When CaRu2BSi2 in P4/mmm, no. 123 is calculated with DFT (r2SCAN), the mass density is 5.724 g cm⁻³, the mean NN distance is 2.274 Å, the cell parameter a is 4.112 Å, the c-axis lattice parameter is 5.305 Å and the average Si-site bond length (5 nearest neighbors) is 2.494 Å. We ran DFT-PBEsol on Zr2CoN2 in I4/mmm and found that its mass density is 7.621 g cm⁻³, its mean NN distance is 2.029 Å, its cell parameter a is 3.174 Å, its c-axis lattice parameter is 11.66 Å and its average Zr-site bond length (5 nearest neighbors) is 2.245 Å. We ran rev-vdW-DF2 on selenium dioxide (SeO2) in P4_2/mnm, no. 136 and found that its mass density is 5.113 g cm⁻³, its mean NN distance is 2.040 Å, its cell parameter a is 4.773 Å, its c-axis lattice parameter is 3.164 Å and its minimum pair distance r_min around Se sites is 2.040 Å. Experimentally, SeO2 (selenolite, P42/mbc) has a density of 4.162 g/cm³. We ran DFT (r2SCAN) on Ca6AlSnO2 in Fm-3m, no. 225 (ε_biax = +3% in the (001) plane) and found that its mass density is 3.000 g cm⁻³, its mean NN distance is 2.614 Å, its d_min(Sn–first shell) is 3.415 Å, its first-shell Sn bond distance (max.) is 3.515 Å and its (001) out-of-plane strain is -2.962 %. When tin dioxide (SnO2) in C2/m, no. 12 is calculated with DFT (r2SCAN), the mass density is 6.532 g cm⁻³, the mean NN distance is 2.056 Å, the cell parameter a is 14.88 Å, the cell length b is 3.197 Å, the c-axis lattice parameter is 4.841 Å and the cell angle beta (conventional cell) is 93.26 deg. When SnO2 (phase not stated) is measured, the density is 6950 kg/m³ (tetragonal). When Nb4Mn4Ni4Tl3Ga in P-43m, no. 215 is calculated with DFT-PBEsol (remark: not the ground state), the mass density is 10.81 g cm⁻³, the mean NN distance is 2.592 Å, the cell parameter a is 6.142 Å and the average Tl-site bond length (8 nearest neighbors) is 2.704 Å. When BaMn2In2 in I4/mmm, no. 139 is calculated with DFT-PBEsol, the mass density is 6.362 g cm⁻³, the mean NN distance is 2.904 Å, the cell parameter a is 4.504 Å, the c-axis lattice parameter is 12.27 Å and the average In-site bond length (5 nearest neighbors) is 2.796 Å. We ran DFT-PBEsol on Ti3Fe4 in I4/mmm, no. 139 (remark: doubtful) and found that its mass density is 6.829 g cm⁻³, its mean NN distance is 2.499 Å, its cell parameter a is 2.932 Å, its c-axis lattice parameter is 20.77 Å and its average Ti-site bond length (8 nearest neighbors) is 2.616 Å. We ran DFT (r2SCAN) on CrRu in Pm-3m, no. 221 and found that its mass density is 9.481 g cm⁻³, its mean NN distance is 2.592 Å, its cell parameter a is 2.993 Å and its average Cr-site bond length (8 nearest neighbors) is 2.592 Å. When WC in I41/amd is calculated with DFT (r2SCAN), the mass density is 14.10 g cm⁻³, the mean NN distance is 2.129 Å, the cell parameter a is 2.998 Å, the c-axis lattice parameter is 20.53 Å and the average C-site bond length (2 nearest neighbors) is 2.129 Å. Experimentally, WC (α, hexagonal, P-6m2) has a density of 15.7 g/cm³ (293 K). When CdHgSSe in Ima2, no. 46 is calculated with DFT (r2SCAN), the mass density is 6.401 g cm⁻³, the mean NN distance is 2.588 Å, the cell parameter a is 8.539 Å, the cell length b is 8.529 Å and the c-axis lattice parameter is 12.08 Å. We ran DFT (r2SCAN) on CdPbCu4O6 in Pmm2, no. 25 and found that its mass density is 7.177 g cm⁻³, its mean NN distance is 1.960 Å, its cell parameter a is 3.977 Å, its cell length b is 10.47 Å, its c-axis lattice parameter is 3.721 Å and its average Pb-site bond length (6 nearest neighbors) is 2.597 Å.